[PBE0] monoclinic HfO2 (P21/c), Y_Hf–Ca_Hf center: E_bind ((Ca_Hf-Y_Hf) (q = -3) from Ca_Hf (q = -2) + Y_Hf (q = -1), energy released on pairing) = -0.38 eV